{"formula": "Cu(CH3N(CH3)CH2C(CH3)O)(dmap) adsorbed on Cu(111)", "case": "dmap: 1-dimethylamino-2-propoxide", "xc": "rev-vdW-DF2", "Cu-O bond length of the adsorbed species [angstrom]": 2.09}
{"formula": "Cu(cyclo[CCH2CH2CHCHCH2CH2CH])(hfac) adsorbed on Al-terminated θ-CuAl2(001)", "case": "hfac: hexafluoroacetylacetonate", "xc": "rev-vdW-DF2", "remark": "the surface itself rearranges", "Cu-O bond length of the adsorbed species [angstrom]": 2.12, "maximum C-F bond length within the adsorbate [angstrom]": 1.37}